Calculated properties

amorphous Al2O3 with 7.2 F atoms/nm², Cl atom (bonded to Si) of intact adsorbed SiH2Cl2, coverage = 0.90/nm2
functional: r2SCAN+rVV10
remark: one small patch, and a learned potential made the glass; the surface is metastable, as it has a lower form
bond length Cl-Si: 2.03 Å
height above the adsorbate-free surface's top heavy atom: 3.0 Å

bare a-InGaZnO4 surface, Cl atom (bonded to Si, and to Zn of the surface) of intact adsorbed SiMe3Cl, coverage = 0.86/nm2
functional: r2SCAN+rVV10
remark: one small patch, and a learned potential made the glass; at best metastable, as a reacted form is lower
bond length Cl-Si: 2.17 Å
bond length Cl-Zn (to the surface): 2.39 Å
height above the adsorbate-free surface's top heavy atom: 0.6 Å

clean (100) surface of silicon with p(2×2) ordering of buckled dimers, Cl atom (bonded to Si of the surface; one of 2 alike) of reacted Cl2 (split into 2 × Cl (on Si)), coverage = 0.85/nm2
functional: r2SCAN+rVV10
remark: other products may be lower
bond length Cl-Si (to the surface): 2.07 Å
height above the adsorbate-free surface's top heavy atom: 1.6 Å

amorphous HfO2 with 6.7 OH groups/nm², Cl atom (bonded to Si; accepting an H bond from O; one of 3 alike) of intact adsorbed SiCl4, coverage = 0.84/nm2
functional: r2SCAN+rVV10
remark: one small patch, and a learned potential made the glass; at best metastable, as a reacted form is lower
bond length Cl-Si: 2.22 Å
hydrogen-bond length from H to its acceptor (accepted from O): 2.18 Å
height above the adsorbate-free surface's top heavy atom: 0.3 Å

adsorbate-free Ru(0001), Cl atom (bonded to Si, and to Ru of the surface; one of 3 alike) of intact adsorbed SiHCl3, coverage = 0.99/nm2
functional: r2SCAN+rVV10
remark: at best metastable, as a reacted form is lower
bond length Cl-Si: 2.04 Å
bond length Cl-Ru (to the surface): 2.68 Å
height above the adsorbate-free surface's top heavy atom: 2.7 Å

amorphous SiO2 with 4.1 OH groups/nm², Cl atom (bonded to Si; accepting an H bond from O; one of 2 alike) of intact adsorbed SiCl2, coverage = 0.69/nm2
functional: r2SCAN+rVV10
remark: one small patch, and a learned potential made the glass; the surface is metastable, as it has a lower form; at best metastable, as a reacted form is lower
bond length Cl-Si: 2.16 Å
hydrogen-bond length from H to its acceptor (accepted from O): 2.29 Å
height above the adsorbate-free surface's top heavy atom: 2.4 Å

p(2×2) asymmetric-dimer phase of clean Si0.5Ge0.5(100), Cl atom (bonded to Si of the surface) of reacted HCl (split into Cl (on Si) and H (on Ge)), coverage = 0.82/nm2
functional: r2SCAN+rVV10
remark: one random arrangement of the alloy; other products may be lower
bond length Cl-Si (to the surface): 2.08 Å
height above the adsorbate-free surface's top heavy atom: 1.5 Å

clean (001) face of TiSi2 in the C54 structure, Cl atom (in Cl3Si; bonded to Si, and to Ti of the surface; one of 2 alike) of reacted SiCl4 (split into Cl3Si (on Si and Ti) and Cl (on Ti)), coverage = 0.64/nm2
functional: r2SCAN+rVV10
remark: the thin slab distorts; the surface is metastable, as it has a lower form; other products may be lower
bond length Cl-Si: 2.15 Å
bond length Cl-Ti (to the surface): 2.71 Å
height above the adsorbate-free surface's top heavy atom: 2.6 Å

clean NiSi(010) slab (Miller indices referred to the Pnma cell with b shortest), Cl atom (bonded to Si of the surface) of reacted SiH2Cl2 (split into ClH2Si (on Ni and Si) and Cl (on Si)), coverage = 0.89/nm2
functional: r2SCAN+rVV10
remark: the thin slab distorts; the surface is metastable, as it has a lower form; other products may be lower
bond length Cl-Si (to the surface): 2.11 Å
height above the adsorbate-free surface's top heavy atom: 2.0 Å